| Crystal | Case | Functional | Remark | Cumulative average reaction energy up to this coverage, starting from zero [eV] |
|---|---|---|---|---|
| OH-covered am-InGaZnO4 in a rearranged geometry, with 6.9 × 10¹⁴ OH/cm² replaced by Br | reaction OH(surface) + 1/2 Br2(g) → Br(surface) + 1/2 O2(g) + 1/2 H2(g), 1.16 nm² surface cell | r2SCAN+rVV10 | not checked against measurements; a rebuilt layer, which a real surface needn't reach; one patch of a glass that a learned potential made | 1.41 |